Calculated properties

Sn₄SrBa₃O₈ (#1)
functional: DFT-PBEsol
mean interatomic distance between strontium and its 6 nearest neighbouring atoms: 2.704 Å